Calculated properties

| compound | system | method | remark | ¹⁷O quadrupole coupling constant (C_Q) [MHz] | EFG asymmetry parameter η |
|---|---|---|---|---|---|
| amorphous InGaZnO4 | O atom (bonded to 3 In at 2.07 to 2.17 Å), melt-quench model no. 8, without defects | DFT (r2SCAN) | such values missed their lab check; a learned potential made the glass | 3.07 | 0.56 |